Computed values

r2SCAN+U gives Cu<sub>3</sub>Co<sub>3</sub>Te<sub>2</sub>O<sub>12</sub> [R-3] a rigidity modulus of 70 GPa and an E of 183 GPa.
r2SCAN predicts that MgZr5In3 [P63/mcm] has a rigidity modulus of 54 GPa and an E of 137 GPa.